Calculated properties

We ran GGA-PBE on InScY2N4 (R3m, rhombohedral) ((0001) in-plane biaxial strain of -2.4%) and found that its strain perpendicular to the (0001) plane is 1.248 %. We ran HSE on a sheet of Sb2Te3 (+1.5% biaxial strain in its plane) and found that its computed band gap is 0.89 eV. When TlAgS (Pnma, orthorhombic) is calculated with AM05, the computed smallest direct gap is 0.398 eV. We ran GFN1-xTB (tight binding) on GeSi7 (P-43m, cubic) and found that its minimum optical phonon frequency ω_min at the Γ point (imaginary modes negative) is 99.53 cm-1. We ran vdW-DF-cx on Pb3Si3N8 (R3, rhombohedral) and found that its hole conductivity effective mass (directional harmonic mean) is 1.363 m₀. When Rh2MnGe (Fm-3m, cubic) (keeping the MnCo2Ge lattice) is calculated with AM05, the density of states within about 0.2 eV of the Fermi energy is 0.522 states/eV per atom, the average Fermi velocity is 3.665 10⁵ m/s, the spin polarization near E_F is -16.91 % and the maximum local spin moment is 3.508 μB. We ran GW (G₀W₀@PBEsol) on Ga3InSe3S (P3m1, trigonal) (at p = 3 GPa) and found that its computed smallest direct gap is 1.463 eV. When CrSe (P63/mmc, hexagonal) is calculated with r²SCAN (remark: not the ground state), the total magnetic moment per atom is 1.91 μB per atom.